Calculated properties

Within r²SCAN, GaIr2RhSc4 in No. 166 is found to have a colour CIELAB (L*) of 70, a colour CIELAB (a*) of 5, a colour CIELAB (b*) of 10 and a colour CIELAB (C*) of 11.